Computed values

Formula; Symmetry; Method; Remark; ΔH_mix relative to TaSn₂ (I4/mcm) and TaAl₂ (I4/mcm) [meV/atom]
Ta2Al3Sn; Fmmm; vdW-DF-cx; doubtful: it includes the strain energy of another functional's geometry; -5.273